Computed values

Compound, Symmetry, Theory, Result
orthorhombic CaMgPtIn, Amm2, r2SCAN, magnitude of the In quadrupole coupling constant 51.5 MHz; maximum indium nuclear quadrupole resonance (NQR) frequency 8.18 MHz
triclinic (C6H10N2)(ClO4)2, P-1, r2SCAN+rVV10, magnitude of the Cl quadrupole coupling constant 0.697 MHz; maximum chlorine nuclear quadrupole resonance (NQR) frequency 0.361 MHz
trigonal Ba2Au6Ga, P-3m1, r2SCAN, magnitude of the Ga quadrupole coupling constant 2.67 MHz; maximum gallium nuclear quadrupole resonance (NQR) frequency 1.33 MHz
tetragonal BaPdGeSi2, I4mm, r2SCAN, magnitude of the Ge quadrupole coupling constant 21.1 MHz; maximum germanium nuclear quadrupole resonance (NQR) frequency 3.51 MHz; EFG V_zz (Si) 4.48 ×10²¹ V/m²; EFG asymmetry (Si) 0.45